Computed values

PBEsol+DMFT predicts that a V_Se⁰ center in Fe1 Hf6 Se2 in P31m, no. 157 (periodic cell with 27 atoms) has a largest persistent d-electron local moment in the paramagnet of 0.253 μ_B and a largest unscreened (instantaneous) d-shell local moment of 1.748 μ_B. PBEsol+DMFT predicts that a Ta_Al⁰ center (next to 6 Al and 6 Ta) in Al1 C1 Ta1 Ti1 in P-6m2, no. 187 (periodic cell with 32 atoms) has a largest persistent d-electron local moment in the paramagnet of 0.085 μ_B and a largest unscreened (instantaneous) d-shell local moment of 1.553 μ_B. PBEsol+DMFT gives the Fe1 Hf3 Mn2 (110) surface in P4/mmm, no. 123 (8.8 Å thick) a largest persistent d-electron local moment in the paramagnet of 2.240 μ_B and a largest unscreened (instantaneous) d-shell local moment of 2.782 μ_B. PBEsol+DMFT gives Al1 N2 Ti1 in R-3m, no. 166 a largest persistent d-electron local moment in the paramagnet of 0.139 μ_B, a largest unscreened (instantaneous) d-shell local moment of 1.437 μ_B and a quasiparticle mass enhancement of 1.246. PBEsol+DMFT predicts that C54 titanium disilicide in Fddd, no. 70 has a largest persistent d-electron local moment in the paramagnet of 0.065 μ_B and a largest unscreened (instantaneous) d-shell local moment of 1.637 μ_B. PBEsol+DMFT predicts that Fe1 Ir7 in I4/mmm, no. 139 has a largest persistent d-electron local moment in the paramagnet of 1.505 μ_B and a largest unscreened (instantaneous) d-shell local moment of 2.265 μ_B. PBEsol+DMFT predicts that La2Fe2GeSi in P4mm has a largest persistent d-electron local moment in the paramagnet of 0.381 μ_B and a largest unscreened (instantaneous) d-shell local moment of 1.787 μ_B. PBEsol+DMFT gives a Ti_Au⁰ center in Au1 H3 Ti3 in Pm-3n, no. 223 (periodic cell with 28 atoms) a largest persistent d-electron local moment in the paramagnet of 0.128 μ_B and a largest unscreened (instantaneous) d-shell local moment of 1.654 μ_B. PBEsol+DMFT gives a Ga_Ge center (site 2 of 3) in Ge6 Mn6 Zr1 in P6/mmm, no. 191 (dopant: Ga, 16.7%) a largest persistent d-electron local moment in the paramagnet of 1.691 μ_B and a largest unscreened (instantaneous) d-shell local moment of 2.490 μ_B. PBEsol+DMFT gives a Cu_Mn center in Ga1 Mn1 Rh2 in Fm-3m, no. 225 (1/8 substitution) a largest persistent d-electron local moment in the paramagnet of 3.933 μ_B and a largest unscreened (instantaneous) d-shell local moment of 4.045 μ_B. PBEsol+DMFT predicts that the delta-Al3Ni2 (11-20) surface (4.0 Å thick) has a largest persistent d-electron local moment in the paramagnet of 0.050 μ_B, a largest unscreened (instantaneous) d-shell local moment of 0.945 μ_B and a quasiparticle mass enhancement of 1.120. PBEsol+DMFT predicts that a Mg_Zn center in ilmenite-type zinc metatitanate (1/8 substitution) has a largest persistent d-electron local moment in the paramagnet of 0.032 μ_B and a largest unscreened (instantaneous) d-shell local moment of 1.175 μ_B. PBEsol+DMFT predicts that Co1 Fe1 Ga2 Hf1 Ir2 Ni1 in I2_12_12_1, no. 24 has a largest persistent d-electron local moment in the paramagnet of 2.412 μ_B and a largest unscreened (instantaneous) d-shell local moment of 2.656 μ_B. PBEsol+DMFT gives an Au_Ge center in beta-molybdenum digermanide (1/18 substitution) a largest persistent d-electron local moment in the paramagnet of 0.129 μ_B and a largest unscreened (instantaneous) d-shell local moment of 1.742 μ_B. PBEsol+DMFT gives a V_Si⁰ center (site 3 of 3) in Co4 P1 Si3 Y2 in P4mm, no. 99 (periodic cell with 40 atoms) a largest persistent d-electron local moment in the paramagnet of 0.274 μ_B and a largest unscreened (instantaneous) d-shell local moment of 1.391 μ_B. PBEsol+DMFT predicts that bismuth cuprate in I4/mmm, no. 139 has a largest persistent d-electron local moment in the paramagnet of 0.281 μ_B and a largest unscreened (instantaneous) d-shell local moment of 0.803 μ_B. PBEsol+DMFT gives substitutional sodium on the cobalt site in PdCoO2 delafossite (substituted fraction x = 1/7) a largest persistent d-electron local moment in the paramagnet of 0.391 μ_B and a largest unscreened (instantaneous) d-shell local moment of 1.278 μ_B. PBEsol+DMFT gives the Ni1 Rh1 V1 Zn1 (110) surface in P4mm, no. 99 (5.7 Å thick) a largest persistent d-electron local moment in the paramagnet of 0.466 μ_B, a largest unscreened (instantaneous) d-shell local moment of 1.992 μ_B and a quasiparticle mass enhancement of 1.366. PBEsol+DMFT predicts that LaPd2F8 in C2/m has a largest persistent d-electron local moment in the paramagnet of 0.469 μ_B and a largest unscreened (instantaneous) d-shell local moment of 1.019 μ_B. PBEsol+DMFT gives CrIrAl2 in Fm-3m a largest persistent d-electron local moment in the paramagnet of 2.999 μ_B and a largest unscreened (instantaneous) d-shell local moment of 3.309 μ_B. PBEsol+DMFT predicts that a V_Y⁰ center in Al1 Co1 S7 Y3 in P6_3, no. 173 (periodic cell with 24 atoms) has a largest persistent d-electron local moment in the paramagnet of 0.036 μ_B and a largest unscreened (instantaneous) d-shell local moment of 1.246 μ_B. PBEsol+DMFT predicts that Ge1 La2 Ni4 P3 in Cmm2, no. 35 has a largest persistent d-electron local moment in the paramagnet of 0.052 μ_B and a largest unscreened (instantaneous) d-shell local moment of 0.990 μ_B. PBEsol+DMFT predicts that Cu2TiTe3 in P21/m has a largest persistent d-electron local moment in the paramagnet of 0.129 μ_B, a largest unscreened (instantaneous) d-shell local moment of 1.596 μ_B and a quasiparticle mass enhancement of 1.142. PBEsol+DMFT predicts that V3Co5 in Cmmm has a largest persistent d-electron local moment in the paramagnet of 0.434 μ_B and a largest unscreened (instantaneous) d-shell local moment of 1.879 μ_B. PBEsol+DMFT predicts that Fe1 Mn2 Ni3 Pd2 in P2/m, no. 10 (remark: not the ground state) has a largest persistent d-electron local moment in the paramagnet of 3.809 μ_B and a largest unscreened (instantaneous) d-shell local moment of 3.916 μ_B. PBEsol+DMFT gives Sn substituting for Al in Ca2MnAlO5 in Cm (1 in 4) a largest persistent d-electron local moment in the paramagnet of 4.259 μ_B and a largest unscreened (instantaneous) d-shell local moment of 4.342 μ_B. PBEsol+DMFT gives a Ge_Si center in Co3 Si1 in Fm-3m, no. 225 (1/8 substitution) a largest persistent d-electron local moment in the paramagnet of 1.583 μ_B and a largest unscreened (instantaneous) d-shell local moment of 1.835 μ_B. PBEsol+DMFT predicts that a (101) film of Zr2TiZn3 (about 12 Å thick ({310} on the underlying cubic axes), with Mg for the outermost Zn) has a largest persistent d-electron local moment in the paramagnet of 0.519 μ_B, a largest unscreened (instantaneous) d-shell local moment of 1.813 μ_B and a quasiparticle mass enhancement of 1.156. PBEsol+DMFT gives the (001) surface of Ti5NbZn6 in Immm (5.9 Å film) a largest persistent d-electron local moment in the paramagnet of 0.862 μ_B, a largest unscreened (instantaneous) d-shell local moment of 1.927 μ_B and a quasiparticle mass enhancement of 1.502. PBEsol+DMFT gives a V_Nb⁰ center in Al4 Nb1 Zr1 in F-43m, no. 216 (periodic cell with 24 atoms) a largest persistent d-electron local moment in the paramagnet of 0.128 μ_B and a largest unscreened (instantaneous) d-shell local moment of 1.745 μ_B. PBEsol+DMFT gives a neutral O vacancy (next to 1 Bi, 1 In and 1 Ru) in RuIn2BiO8 in Cmmm (24-atom cell) a largest persistent d-electron local moment in the paramagnet of 2.237 μ_B and a largest unscreened (instantaneous) d-shell local moment of 2.596 μ_B. PBEsol+DMFT predicts that V4Pt5Au in P4/mmm has a largest persistent d-electron local moment in the paramagnet of 0.388 μ_B, a largest unscreened (instantaneous) d-shell local moment of 1.956 μ_B and a quasiparticle mass enhancement of 1.323.